First-principles data

With r2SCAN, we obtain for the (10-10) surface of Ta6C3N (space group R3) (ending in Ta2C (out of Ta6C3N) over Ta6C3N and, on the other side, ending in Ta4C2N (out of Ta6C3N) over Ta6C3N) a mean specific surface energy of 3.39 J m-2 and a mean surface stress (fxx + fyy)/2 (tension positive) of 0.5 N/m. Calculations on the (001) face of AuAg2Y3 (space group P4/mmm, no. 123) (top layer Y, then Ag and, on the other side, top layer Ag, then Y) with r2SCAN yield a mean specific surface energy of 1.31 J m-2 and a mean surface stress (fxx + fyy)/2 (tension positive) of 1.1 N/m. With r2SCAN, we obtain for the (010) face of orthorhombic perovskite ZrSrO3 (space group Pnma, no. 62) (top layer O, then Zr and, on the other side, top layer SrO, then O) a mean specific surface energy of 1.25 J m-2, an ESS − EV (filled surface states) of 0.89 eV and a mean surface stress (fxx + fyy)/2 (tension positive) of 0.8 N/m. Calculations on the (001) surface of HfTiCu2Si4 (space group P4mm) (ending in Si over Hf and, on the other side, ending in 2 Cu over Si and Ti) with r2SCAN yield a mean specific surface energy of 2.04 J m-2 and a mean surface stress (fxx + fyy)/2 (tension positive) of 1.1 N/m.